Computed values

At the r2SCAN-L level, VNbO₄ [Cm] shows a density of states within about 0.4 eV of the Fermi energy of 0.284 states/eV per atom, a spin polarization near the Fermi level of 59.92 % and a maximum spin magnetic moment on a single atom of 1.687 μB. According to N12, an In_Nb center in NbAs [I4₁md] (1 in 18) (remark: doubtful) has a substitutional energy of 3.74 eV.